Computed values

formula & space group & lab value & theory & remark & formation energy from the elements [eV atom⁻¹] \\
\hline
InGaSb2 & P3m1 & - & LDA & doubtful: it includes the strain energy of another functional's geometry & -0.04 \\
Sn3Si2CGe4 & Imm2, No. 44 & - & PBE+D3(BJ) & doubtful: it includes the strain energy of another functional's geometry & 0.22 \\
GeSi3 & P3m1, No. 156 & - & PBE & - & 0.03 \\
Ag4In7Bi & Amm2, No. 38 & - & r2SCAN & - & -0.02 \\
Cd2I3Cl & R-3m & - & r²SCAN+D3(BJ) & - & -1.04 \\
beta-germanium nitride & - & Ge3N4 (phase not stated): formation enthalpy -65.3 kJ/mol (298 K) & PBE & doubtful: it includes the strain energy of another functional's geometry & 0.02 \\
ScSbSeTe2 & R3m & - & rVV10 & - & -0.68 \\
HfZrTi4N6 & Pm, No. 6 & - & PBE & doubtful: it includes the strain energy of another functional's geometry & -1.66 \\
VTaC2 & P-6, No. 174 & - & r2SCAN & doubtful: it includes the strain energy of another functional's geometry & -0.07 \\
Cu4SnN4 & P-43m, No. 215 & - & PBE & - & 0.76 \\
lanthanum iodide & R-3, No. 148 & LaI3 (Cmcm): formation enthalpy -160 kcal/mol (298 K) & SevenNet-l3i5+D3(BJ) (machine-learned potential) & - & -1.83 \\
scandium chloride & R-3, No. 148 & formation enthalpy -215 kcal/mol (298 K) & LDA & - & -2.42 \\